Crystal & Case & Theory & Remark & Reverse barrier [eV] \\
\hline
clean Ge(001)-2×1 & reaction InCl3(g) → InCl2* + Cl* (dissociative adsorption; the two halves go to neighbouring atoms of two dimers in one row) at whichever two nearby dimer atoms give the lowest path (bare Ge and bare Ge), 2.56 nm² cell & rev-vdW-DF2//r2SCAN+rVV10 & r2SCAN+rVV10 missed its lab check on barriers; a lower path may exist; a state with two lone dangling bonds may have a lower, spin-polarized form; other bonds change too; the saddle may be that of another motion & 0.34 \\
Si₃N₄ (amorphous, surface F: 4.3 nm⁻², surface NH: 4.3 nm⁻²) & etch step (*N)2(*NH)SiF + HCl(g) → (*N)(*NH)SiClF + *NH (HCl breaking the Si-N back bond (to *N)), at the Si that starts bonded to F at 1.59, N at 1.69, N at 1.80 and N at 1.84 Å, whose 1.80 Å bond breaks, 1.16 nm² cell & r2SCAN+rVV10 & this method missed its lab check on barriers; a ligand bridges two atoms, which the equation doesn't show; its edge-sharing tetrahedra may be unusually reactive; one patch of a glass that a learned potential made; one site of one small amorphous model; the surface is metastable, as it has a lower form & 0.56 \\
α-cristobalite SiO₂ cut along the (101) plane and hydroxylated to 4.9 Q³ Si–OH groups per nm² & etch step (*O)2TiF2 + HCl(g) → (*O)TiClF2 + *OH (HCl breaking the Ti-O back bond; once the site has reacted with 1 HF; Ti in place of the reacting Si atom; the site also has a dative bond to *OH), 1.63 nm² cell & RPBE//r2SCAN+rVV10 & r2SCAN+rVV10 missed its lab check on barriers & 0.46 \\